1. trigonal HfNb2S6 in P-31m, #162: rVV10 minimum optical phonon frequency ω_min at the Γ point (imaginary modes negative) 85.31 cm⁻¹
2. RbAcTe2 in P63/mmc: r2SCAN+D4 static dielectric constant ε_0 10.6
3. monoclinic Pb3CdSSe3 in Cm, #8: PBEsol direction-averaged hole mass m_h (harmonic mean) 0.229 mₑ, Voigt–Reuss–Hill shear modulus 24.47 GPa, Young's modulus E in the Hill approximation 64.29 GPa, Poisson's ratio from the Hill-averaged bulk and shear moduli 0.314, longitudinal wave velocity of the polycrystalline aggregate 3.364 km s⁻¹
4. tetragonal SrIrNiB2 in I-4m2, #119: r2SCAN+rVV10 E_form -0.46 eV atom⁻¹